Simulation summary

## tetragonal barium titanium oxide (BaTiO3) [P4mm, no. 99], cleavage fracture on (001) planes, tetragonal perovskite, asymmetric O/Ba cut between planes spaced 1.97 Å
r2SCAN results
remark: in r2SCAN the structure is unstable, or nearly so, even before it's strained; on a k-mesh that may miss the band edges
calculated band-gap energy at an unrelaxed cleavage opening of 1.4 Å: 0.12 eV
calculated band-gap energy at an unrelaxed cleavage opening of 1.9 Å: 0.00 eV
calculated band-gap energy at an unrelaxed cleavage opening of 2.6 Å: 0.00 eV
calculated band-gap energy at an unrelaxed cleavage opening of 3.6 Å: 0.00 eV

## BAs [F-43m], in shear on (110) along [001], other stresses relaxed
HSE06 on r2SCAN geometries results
remark: on a coarse k-mesh that may miss the band edges
band gap at the r2SCAN maximum stress: 0.31 eV

## aluminium nitride (AlN) [P6_3mc, no. 186], ordered alloy with bismuth at a site fraction x = 1/8 on the nitrogen sublattice, wurtzite, charge-neutral Al8N7Bi supercell, space group P3m1, uniaxial tension along [0001], other stress components relaxed
HSE06 on r2SCAN geometries results
remark: on a coarse k-mesh that may miss the band edges
band gap at the r2SCAN peak stress (highest occupied to lowest unoccupied level, zero if the solute adds carriers): 0.60 eV

## trigonal zirconium(IV) sulfide (ZrS2) [P-3m1, no. 164], 1T, (0001)[2-1-10] shear, other stresses relaxed
r2SCAN+rVV10 results
remark: the indices depend on the axes' setting, which may be turned 180° about c from the usual one; on a k-mesh that may miss the band edges
calculated band-gap energy under 8.7% shear deformation: 1.11 eV
calculated band-gap energy under 9.6% shear deformation: 1.10 eV
calculated band-gap energy under 10.5% shear deformation: 1.09 eV
calculated band-gap energy under 14% shear deformation: 1.06 eV

## cubic germanium (Ge) [Fd-3m, no. 227], (111) cleavage through a layer of substitutional P on Ge sites, P areal density 1.79 nm⁻², i.e. 1 per 4 in-plane primitive cells, uncharged cell, interlayer spacing 2.46 Å at the cut
r2SCAN results
remark: on a k-mesh that may miss the band edges
calculated energy gap Eg after rigid separation to a large distance: 0.04 eV

## elemental silicon (Si) [Fd-3m, no. 227], ordered alloy with nitrogen at a site fraction x = 1/16 on the silicon sublattice, cell formula Si15N, SG R3m, charge 0, shear plane (111), shear direction [11-2], other σij = 0
r2SCAN results
remark: the cell distorts with no load, and only one orientation of that was followed; on a k-mesh that may miss the band edges
calculated Eg at a shear strain of 14% (highest filled to lowest empty state, 0 if the solute contributes carriers): 0.00 eV
calculated Eg at a shear strain of 15.8% (highest filled to lowest empty state, 0 if the solute contributes carriers): 0.00 eV
calculated Eg at a shear strain of 16.2% (highest filled to lowest empty state, 0 if the solute contributes carriers): 0.00 eV

## cubic yttrium(III) oxide (Y2O3) [Ia-3, no. 206], bixbyite structure, shear on (011) along [100], other stress components relaxed
r2SCAN results
remark: on a coarse k-mesh that may miss the band edges
band gap at the r2SCAN maximum stress: 3.94 eV

## ZnTe [F-43m], cleavage on the (110) plane, cut between atomic planes 2.16 Å apart, with Zn and Te outermost on both sides
r2SCAN results
remark: on a k-mesh that may miss the band edges
calculated band-gap energy at an unrelaxed cleavage opening of 0.15 Å: 1.73 eV
calculated band-gap energy at an unrelaxed cleavage opening of 0.3 Å: 1.68 eV
calculated band-gap energy at an unrelaxed cleavage opening of 0.45 Å: 1.64 eV
calculated band-gap energy at an unrelaxed cleavage opening of 0.6 Å: 1.59 eV
calculated band-gap energy at an unrelaxed cleavage opening of 0.8 Å: 1.54 eV
calculated band-gap energy at an unrelaxed cleavage opening of 1.05 Å: 1.48 eV

## hexagonal cadmium(II) sulfide (CdS) [P6_3mc, no. 186], wurtzite-type, stretched along [2-1-10] with transverse and shear stresses relaxed to zero
r2SCAN results
remark: on a k-mesh that may miss the band edges
calculated Eg at 12.5% strain in tension: 1.40 eV
calculated Eg at 15% strain in tension: 1.38 eV
calculated Eg at 15.6% strain in tension: 1.38 eV
calculated Eg at 16.2% strain in tension: 1.38 eV
calculated Eg at 17.5% strain in tension: 1.37 eV
calculated Eg at 19.1% strain in tension: 1.37 eV

## KTaO3 [Pm-3m], cleavage on the (100) plane, cubic perovskite structure, cut between atomic planes 2.00 Å apart, with K and O outermost on one side and Ta and O on the other
r2SCAN results
remark: on a k-mesh that may miss the band edges
calculated band-gap energy at an unrelaxed cleavage opening of 1.4 Å: 0.00 eV
calculated band-gap energy at an unrelaxed cleavage opening of 1.9 Å: 0.00 eV
calculated band-gap energy at an unrelaxed cleavage opening of 2.6 Å: 0.00 eV
calculated band-gap energy at an unrelaxed cleavage opening of 3.6 Å: 0.00 eV

## orthorhombic hafnium dioxide (HfO2) [Pca2_1, no. 29], polar o-phase (b < c < a setting), (110)[001] shear, remaining stresses relaxed
HSE06 on r2SCAN geometries results
remark: on a coarse k-mesh that may miss the band edges
band gap at the r2SCAN maximum stress: 5.99 eV